[r²SCAN with independent particles and HSE06's gap, at long wavelengths] Na4Sn3F10 [No. 15]: Δn(ω→0) in the IPA = 0.049, static refractive index in the independent-particle approximation = 1.59
[r²SCAN with independent particles and r²SCAN's gap, at long wavelengths] KGeSiH [No. 156]: Δn(ω→0) in the IPA = 0.592, static refractive index in the independent-particle approximation = 2.88